Computed values

BLYP gives WSi2C3 in #44 a theoretical bandgap of 0.00 eV.
GW (G₀W₀@r²SCAN) predicts that SrO2 in #63 has a theoretical direct gap E_g,dir of 5.653 eV.